Computed values

Cu<sub>2</sub>O [No. 141] / DFT-r2SCAN / vibrational free energy at 50 K 44 meV/atom / vibrational free energy at 100 K 40 meV/atom / vibrational free energy at 200 K 20 meV/atom / vibrational free energy at 298 K -8 meV/atom / vibrational free energy at 600 K -136 meV/atom / vibrational free energy at 1000 K -363 meV/atom
BeCN<sub>2</sub> [No. 119], free holes / r2SCAN + SOC / Seebeck coefficient S at T = 600 K and doping concentration 1e+18 cm⁻³ 697 μV/K / Seebeck coefficient S at T = 600 K and doping concentration 1e+19 cm⁻³ 499 μV/K / Seebeck coefficient S at T = 600 K and doping concentration 1e+20 cm⁻³ 302 μV/K / Seebeck coefficient S at T = 600 K and doping concentration 1e+21 cm⁻³ 124 μV/K
TiVO<sub>4</sub> [No. 8], absolute temperature 600 K / r2SCAN+U / phononic part of the thermal conductivity for heat flow along the crystallographic a axis 4.4 W/m·K / lattice thermal conductivity along [010] 6.7 W/m·K / κ<sub>lat</sub> (c axis) 7.4 W/m·K
monoclinic perovskite BiMnO<sub>3</sub> [No. 15] / r2SCAN+U and PBEsol+U / position of the strongest infrared absorption band 311 cm^-1 / highest infrared intensity among the vibrational modes 804 km/mol / total infrared absorption intensity 5396 km/mol / highest LO frequency of the IR-active modes 607 cm^-1
RhBi<sub>2</sub> [No. 2] / HSE06 + SOC / intrinsic carrier concentration at room temperature 2.5e+20 cm⁻³ / intrinsic carrier concentration at 600 K 3.2e+20 cm⁻³ / intrinsic carrier concentration at 900 K 4.3e+20 cm⁻³
Y<sub>6</sub>Ge<sub>3</sub>S<sub>14</sub> [No. 143], free holes / HSE06 + SOC (remark: The holes are so heavy that they may hop rather than move in bands, which the calculation assumes) / maximum PF/τ at room temperature 8.2 ×10¹⁰ W/(m K² s) / maximum PF/τ at 600 K 7.0 ×10¹⁰ W/(m K² s) / maximum PF/τ at 900 K 5.4 ×10¹⁰ W/(m K² s)
Sr<sub>6</sub>YSc(BO<sub>3</sub>)<sub>6</sub> [No. 148] / DFT-r2SCAN / optical permittivity ε<sub>opt</sub> 3.08 / vibrational part of the static dielectric constant 8.00 / refractive index 1.76 / birefringence 0.029 / R (below E<sub>g</sub>) 0.075 / electronic polarizability 39.3 Å³ per formula unit
ZnF<sub>3</sub> [No. 167], absolute temperature 300 K / DFT-r2SCAN / phonon frequency at which cumulative κ<sub>lat</sub> reaches 50% of the total 69 cm^-1 / phonon frequency at which cumulative κ<sub>lat</sub> reaches 90% of the total 274 cm^-1
double perovskite Ca<sub>2</sub>AlTaO<sub>6</sub>, absolute temperature 300 K / DFT-r2SCAN / cubic anharmonic force as a percentage of the harmonic force at classical thermal displacements 13 / 4ph percentage of the scattering rate of heat-carrying modes 6 / tunnelling contribution as a percentage of thermal conductivity 9
Mn<sub>3</sub>Pt<sub>5</sub> [No. 65] / DFT-PBEsol / bulk resistivity at room temperature 11 uOhm cm
SeS [No. 1] / r2SCAN + SOC / intrinsic conductivity per unit relaxation time (σ/τ) at T = 900 K 0.00085 ×10¹⁸ per Ω m s
Ba<sub>3</sub>AlP<sub>3</sub> [No. 64] / r2SCAN+rVV10 / specific isochoric heat capacity c<sub>v</sub> at T = 298 K 0.306 J g⁻¹ K⁻¹
barium hexafluorostannate [Fm-3m, #225] / DFT-HSE06 / optical permittivity ε<sub>opt</sub> 1.76 / refractive index 1.33 / birefringence 0.000 / R (below E<sub>g</sub>) 0.020 / electronic polarizability 9.11 Å³ per formula unit
Mg<sub>3</sub>HgSe<sub>4</sub> [No. 215] / r2SCAN+rVV10 and r2SCAN / position of the strongest infrared absorption band 282 cm^-1 / highest infrared intensity among the vibrational modes 1699 km/mol / total infrared absorption intensity 2089 km/mol / highest LO frequency of the IR-active modes 329 cm^-1
BaBi2Ta2O9 [I4/mmm] / DFT-r2SCAN / pressure derivative of the highest mode frequency 5.2 cm-1/GPa / −d ln ω<sub>max</sub>/d ln V 0.84 / minimum mode Grüneisen parameter for frequencies at or above 50 cm-1 0.2 / B 126 GPa
MgMn<sub>2</sub>F<sub>6</sub> [No. 136] / r2SCAN+U / rms vibrational amplitude of magnesium along a single axis at T = 0 K 0.051 Å / rms vibrational amplitude of manganese along a single axis at T = 0 K 0.045 Å / rms vibrational amplitude of fluorine along a single axis at T = 0 K 0.064 Å
NaCr<sub>3</sub>O<sub>8</sub> [No. 12] / r2SCAN+U / rms vibrational amplitude of O in the a direction at 298 K 0.117 Å / rms vibrational amplitude of O in the b direction at 298 K 0.107 Å / u<sub>rms</sub>,∥c(O, 298 K) 0.115 Å
tetragonal scheelite BiVO4 [I41/a], at 300 K / DFT-r2SCAN / cubic anharmonic force as a percentage of the harmonic force at classical thermal displacements 15 / 4ph percentage of the scattering rate of heat-carrying modes 21 / tunnelling contribution as a percentage of thermal conductivity 39
Gd<sub>3</sub>NiAlS<sub>7</sub> [No. 173] / DFT-r2SCAN / average on-site harmonic force constant for gadolinium 119 N/m / average on-site harmonic force constant for nickel 88 N/m / average on-site harmonic force constant for aluminum 222 N/m / average on-site harmonic force constant for sulfur 123 N/m
CaLaAsS [No. 160] / DFT-r2SCAN / n<sub>o</sub> 2.907 / refractive index n<sub>c</sub> (E ∥ c) 2.694
LiBa<sub>4</sub>CuO<sub>4</sub>(CO<sub>3</sub>)<sub>2</sub> [No. 121] / DFT-r2SCAN / vibrational free energy at 50 K 74 meV/atom / vibrational free energy at 100 K 71 meV/atom / vibrational free energy at 200 K 58 meV/atom / vibrational free energy at 298 K 38 meV/atom / vibrational free energy at 600 K -61 meV/atom / vibrational free energy at 1000 K -246 meV/atom
BaAg<sub>2</sub>SnTeS<sub>3</sub> [No. 1], n-type carriers / HSE06 + SOC / peak relaxation-time-normalized power factor at room temperature with S at least 100 μV K⁻¹ in absolute value 2.6 ×10¹⁰ W/(m K² s)
Li<sub>4</sub>WO<sub>5</sub> [No. 2] / DFT-r2SCAN / cohesion energy calculated with SO coupling 5.20 eV atom⁻¹
Sr2As6O11 [P1], electrons / r2SCAN + SOC / maximum PF/τ at room temperature 7.6 ×10¹⁰ W/(m K² s) / maximum PF/τ at 600 K 12 ×10¹⁰ W/(m K² s) / maximum PF/τ at 900 K 13 ×10¹⁰ W/(m K² s)
Sm<sub>3</sub>FeAlS<sub>7</sub> [No. 173], absolute temperature 300 K / DFT-r2SCAN / cubic anharmonic force as a percentage of the harmonic force at classical thermal displacements 19 / 4ph percentage of the scattering rate of heat-carrying modes 18 / tunnelling contribution as a percentage of thermal conductivity 44
CsZr2(PO4)3 [R-3c], at 600 K / DFT-r2SCAN / phononic part of the thermal conductivity for heat flow along the crystallographic a axis 1.2 W/m·K / lattice thermal conductivity along [010] 1.2 W/m·K / κ<sub>lat</sub> (c axis) 1.4 W/m·K
AgBO<sub>2</sub> [No. 9] / DFT-r2SCAN / vibrational free energy at 50 K 94 meV/atom / vibrational free energy at 100 K 90 meV/atom / vibrational free energy at 200 K 76 meV/atom / vibrational free energy at 298 K 56 meV/atom / vibrational free energy at 600 K -38 meV/atom / vibrational free energy at 1000 K -212 meV/atom
21H-SiC / DFT-r2SCAN / longitudinal piezoelectric e constant maximised over direction 0.03 C m⁻² / largest longitudinal piezoelectric charge coefficient 0.1 pC/N / largest shear piezoelectric modulus d 0.2 pC/N / hydrostatic d coefficient magnitude 0.0 pC/N / highest longitudinal piezoelectric coefficient g 0.9 mV m/N / (k_t²)_max 0.0 %
Sr3P4 [Fdd2], at 300 K / r2SCAN+rVV10 / phononic part of the thermal conductivity for heat flow along the crystallographic a axis 2.8 W/m·K / lattice thermal conductivity along [010] 2.3 W/m·K / κ<sub>lat</sub> (c axis) 3.0 W/m·K
MgVO<sub>3</sub> [No. 63] / PBEsol+U / static dielectric constant κ 6
LiSmCu2P2 [P-3m1], holes / DFT-HSE06 / Seebeck coefficient S at T = 900 K and doping concentration 1e+18 cm⁻³ -14 μV/K / Seebeck coefficient S at T = 900 K and doping concentration 1e+19 cm⁻³ -13 μV/K / Seebeck coefficient S at T = 900 K and doping concentration 1e+20 cm⁻³ -6 μV/K / Seebeck coefficient S at T = 900 K and doping concentration 1e+21 cm⁻³ 56 μV/K
BaCu<sub>2</sub>SnS<sub>4</sub> [No. 152], inner-shell 3d electrons of Sn atoms, reference: white tin, in space group 141 / DFT-r2SCAN / binding energy below the valence band edge 486.17 eV / XPS chemical shift 1.27 eV / initial-state contribution to the binding energy shift 0.54 eV / BE shift due to core-hole screening 0.73 eV